- Ba2Y2O5 (C2/m), point defect N_{O}, Wyckoff position 4i (0.34, 0, 0.62): r2SCAN with HSE06 band edges (2+/0) CTL above the VBM 1.16 eV, (2+/0) CTL below the CBM 3.19 eV, (0/−) CTL above the VBM 1.83 eV, (0/−) CTL below the CBM 2.52 eV
- ordered Zr0.5Ti0.5O2 (P2/c), point defect Ti_{i}: r2SCAN with HSE06 band edges (remark: further charges may be stable) zero-phonon line energy E_ZPL for capture of a hole by the defect with charge +3 3.21 eV, reorganization energy for hole capture by the q = +3 defect 0.78 eV, ⟨ħω⟩ (h⁺ capture, initial q = +3) 74 meV, lower bound to the Huang-Rhys S factor for hole capture at a centre in charge state +3 10.6, classical activation barrier to radiationless hole capture at a centre of charge +3 1.90 eV, vertical emission energy for radiative hole capture by the +3 state 2.43 eV